Simulation summary

In$_{8}$Zn$_{6}$PbSe$_{20}$ (space group I$\bar{4}$, #82) by r²SCAN+rVV10 => total magnetic moment per atom 0.00 μ_B/atom
Ti$_{2}$HfScN$_{4}$ (space group P6$_{3}$mc, #186) by r2SCAN meta-GGA => shear elastic modulus 183 GPa, E-modulus 447 GPa
TaHf$_{3}$Bi$_{4}$Rb$_{7}$O$_{18}$ (space group Pm, #6) by r2SCAN meta-GGA => area fraction of the dominant facet family in the Wulff shape 66 %
SnNi$_{4}$Lu (space group F$\bar{4}$3m, #216), (100) facet by r2SCAN meta-GGA (remark: on (100), with the saddle 0.35 eV below the gas) => activation barrier E$_{a}$ for dissociative adsorption of NH$_{3}$(g) calculated with the r2SCAN functional 0.00 eV